{"compound": "MgRh2", "space_group": "Pnma", "method": "r2SCAN+rVV10", "signed spin polarisation of the current (majority +, minority −) [%]": 0.00, "root mean square Fermi velocity [10⁵ m/s]": 2.36, "min. plasma freq. over all directions [eV]": 3.06, "product of bulk resistivity and electron mean free path [10⁻¹⁶ Ω m²]": 12.2, "ρλ along the best axis [10⁻¹⁶ Ω m²]": 10.0, "resistivity scaling figure of merit ρ0 × λ (worst axis) [10⁻¹⁶ Ω m²]": 14.2}
{"compound": "Tm5URu6", "space_group": "Immm", "method": "r2SCAN", "E_form [eV per atom]": -0.57}